Computed values

| Crystal | Space group | System | Theory | Result |
|---|---|---|---|---|
| GaSb3O6 | Cc | - | DD-r²SCANH with spin-orbit coupling | calculated electronic band gap 5.13 eV |
| (1 1 0)-oriented AgGaSnS4 surface | I-4 | - | r²SCAN+rVV10 | surface energy 0.69 J/m^2 |
| Be2GeSiN4 | Pc | - | r²SCAN+rVV10 | calculated electronic band gap 5.20 eV |
| La3GaO6 | Cmc21 | temperature: 900, carriers: electrons, doping: 19 | r²SCAN's bands with HSE06's correction to the gap (with spin-orbit coupling) | calculated band-gap energy (incl. SOC) 5.47 eV |
| HgZnTe2 | I-42d | - | r²SCAN+rVV10 | elastic shear modulus 19 GPa; elastic modulus (E) 49 GPa |
| NbWMo | Fmm2 | - | r2SCAN meta-GGA | atomic volume 16.4 Å3/atom |
| ZnAl2O4 spinel | Fd-3m | - | HSE06 hybrid DFT | highest principal lattice thermal conductivity at 300 K from the Peierls–Boltzmann equation with the HSE06 hybrid functional 29.45 W/m-K |
| Sr3V5O12 | Ia-3d | - | r²SCAN+U | atomic volume 12.9 Å3/atom |
| TiWCu | P4/nmm | - | the Boltzmann equation for a metal (r²SCAN, scaled by Ziman's formula, with PBEsol's spin-orbit correction) | Ziman resistivity ρe-ph at T = 77 K (r²SCAN plus SOC correction, if any) 1.91 micro-ohm cm |
| zinc-blende GaAs | F-43m | - | r²SCANh | total magnetic moment per atom 0.00 μB/atom |
| Al2TeS2 | Cc | - | HSE06 hybrid DFT | total magnetic moment per atom 0.00 μB/atom |
| Al5As3Se3 | Pmm2 | - | PBEsol, with HSE06's band energies | ambipolar mobility 17 cm2/V·s |
| Hf2SiAs3 | P-4m2 | - | Eliashberg theory (on r²SCAN's linear response, with PBEsol's spin-orbit correction) | product λ⟨ω²⟩ of EPC constant and mean square phonon frequency in r2SCAN, with any SOC correction 161 meV²; logarithmic average phonon frequency ω_log in r2SCAN, including any spin-orbit correction 15.3 meV |
| Zn2Al2S5 | C2 | temperature: 300, bands: hse06, carriers: electrons, doping: 19 | perturbation theory (r²SCAN) | ε∞ (AMSET input) 4.9 |
| Cs3Au3As2 | R-3m | - | PBEsol, with HSE06's band energies | hole weighted mobility μw (mobility × DOS mass^(3/2)) 24 cm2/V·s; μp in the basal plane of a uniaxial (tetragonal, trigonal or hexagonal) crystal 5 cm2/V·s |
| (0 1 0)-oriented Fe8Ga2Si surface | C2/m | - | r2SCAN meta-GGA | surface energy 1.97 J/m^2 |